DFT results

1. SrCaPt (space group F-43m): r2SCAN+rVV10 E_form -0.69 eV per atom
2. ZnCrO4 (space group Cmcm): r2SCAN+rVV10 E_form -1.81 eV per atom
3. SrAl₂S₄ (space group Cccm): r2SCAN meta-GGA E_form -1.69 eV per atom
4. Ta₃Ru₂CuSn₃ (space group Cc): r2SCAN meta-GGA E_form -0.16 eV per atom
5. CoRh₃Ir₂P₃ (space group Pmmm): r2SCAN meta-GGA E_form -0.64 eV per atom
6. Na₂Pb₂O₃ (space group I2₁3): r2SCAN meta-GGA E_form -1.36 eV per atom
7. Ra3Rh4Pb4 (space group I4/mmm): GGA-PBE E_form -0.24 eV per atom
8. Dy₂TeO₆ (space group P321): r2SCAN meta-GGA E_form -2.80 eV per atom
9. NaSiBO₄ (space group I4̄): GGA-PBEsol E_form -2.58 eV per atom
10. zinc-blende GaSb (space group F-43m): r2SCAN+rVV10 E_form -0.21 eV per atom; vs observed: formation enthalpy -41.84 kJ/mol (298 K)
11. CaNiAl₄Si₂ (space group P3̄m1): r2SCAN meta-GGA E_form -0.38 eV per atom
12. RhPtGe₂ (space group P2₁/c): r2SCAN meta-GGA E_form -0.54 eV per atom
13. Hf₄CS (space group Pnma): r2SCAN meta-GGA E_form -0.89 eV per atom
14. ScZrV₂Ge₂ (space group P4mm): r2SCAN meta-GGA E_form -0.71 eV per atom
15. CsCaPO₄ (space group P31c): r2SCAN+rVV10 E_form -2.84 eV per atom
16. Gd₂Fe₂I (space group P6̄m2): r2SCAN meta-GGA E_form -0.44 eV per atom